Computed values

Calculations on LaAuS2 (space group P21/m) (+1.2% uniaxial strain along [100]) with PBEsol (remark: without LO-TO splitting) yield a highest zone-center phonon frequency of 389 cm-1.
With r2SCAN, we obtain for Li2ZnGeTe4 (space group I-4) (remark: doubtful) a mean electron effective mass of 0.61 m_e.
With MACE-MPA-0 (machine-learned potential), we obtain for CaSe3 (space group Aea2) (remark: without LO-TO splitting) a highest zone-center phonon frequency of 238 cm-1.
With mBEEF, we obtain for KCa2Cd2As3 (space group R-3m) a formation energy of -0.8 eV/atom.
With PBEsol, we obtain for Ga2AlBN4 (space group P-42m) a mean electron effective mass of 0.29 m_e.
With r2SCAN+D3(BJ), we obtain for BaBi2O4 (space group C2/m) a shortest distance from Bi to its first shell of neighbours of 2.019 Å and a longest distance from Bi to its first shell of neighbours of 2.314 Å.
With optB86b-vdW, we obtain for CdPb3S3Se (space group R3m) a calculated band gap of 0.6 eV.
With r2SCAN, we obtain for CaRuNiGa2 (space group I-4m2) a lattice constant a of 4.170 Å, a lattice constant c of 10.04 Å, a density of 6.453 g/cm³ and a mean distance to the nearest neighbour of 2.566 Å.
Calculations on HfTi2Cr (space group Immm) with MACE-MPA-0 (machine-learned potential) yield a volume of 17 Å³/atom.
Calculations on ZrV5O3 (space group P31m) with r2SCAN yield a formation energy of -1.3 eV/atom.
With r2SCAN, we obtain for CsNa2H3 (space group Immm) a lowest optical phonon at the zone centre (negative if imaginary) of 79.62 cm⁻¹, a mean electronic relative permittivity of 2.948 and a long-wavelength refractive index (mean over directions) of 1.717.
With r2SCAN, we obtain for CoNi3Cu2Sn2 (space group Fmmm) (at 1.5 GPa) a density of states within about 0.2 eV of the Fermi level of 0.415 states/eV per atom.